binary-encounter-Bethe (BEB) theory on G0W0 levels//ωB97X-D3(BJ) run on gaseous AlMeEt, name: ethyl(methyl)aluminium (remark: this method missed its lab check) finished: peak value of the total electron ionisation cross-section Q_ion = 13.4 Å²
ωB97M-V/SMD//B3LYP-D4 run on third transition state in the aqueous cleavage of the Hf-O bond of Hf(OH)2F-OHf(OH)3 (a cluster model of HfO2) by H2O2, with the O-O bond of H2O2 kept intact, 3 further explicit waters, etchant at 1 mol/L, a path on which the metal first binds the new group; at this point: H transfer finished: Hf(central)–O(leaving) Wiberg index = 0.47, IAO partial charge of the central Hf = 1.80 e, IAO-derived partial atomic charge on the O being displaced = -0.82 e